Calculated properties

crystal & symmetry & functional & longitudinal speed of sound [km/s] & transverse speed of sound [km/s] & Debye temperature [K] \\
\hline
EuIn2As2 & P6_3/mmc & PBE+D3 & 3.62 & 2.03 & 224 \\